Crystal; System; Theory; Remark; Common logarithm of the net per-site reaction rate in s⁻¹ at 150 °C, competition from other reactions ignored; Common logarithm of the net per-site reaction rate in s⁻¹ at 250 °C, competition from other reactions ignored; Common logarithm of the net per-site reaction rate in s⁻¹ at 350 °C, competition from other reactions ignored; Common logarithm of the net per-site reaction rate in s⁻¹ at 450 °C, competition from other reactions ignored
amorphous SiO2 with 4.1 OH/nm²; "reaction iPrOH → OiPr* + H* (by O-H scission, opening one of the surface's Si-O bonds; iPrOH = isopropanol), lateral cell area 1.45 nm², under 10 Pa of gas"; transition-state theory on ωB97M-V//r2SCAN+rVV10; "r2SCAN+rVV10 missed its lab check on sticking probabilities; a higher saddle may lie on the way; a lower path may exist; one patch of a glass that a learned potential made; the product can fall back, so it assumes a further step that takes 1 s; the slab has a lower form; with estimated vibrations"; -4.8; -4.9; -6.2; -7.2